First-principles data

formula, symmetry, system, functional, minimum interatomic distance r_min for Ru-Ru pairs [angstrom], minimum Ru–Ir nearest-neighbor distance [angstrom], minimum interatomic distance r_min for Ir-Ir pairs [angstrom]
Ir, Fm-3m, "randomly placed Ru atoms on Ir sites, 12.0 per 100 lattice sites", GGA-PBEsol, 2.66, 2.66, 2.66